DFT results

[r2SCAN meta-GGA] AuCuPd4Sn2 (space group Pmmm), under biaxial strain of -3% in the (001) plane: lowest ω_opt(Γ) (< 0 if imaginary) = 47.79 cm⁻¹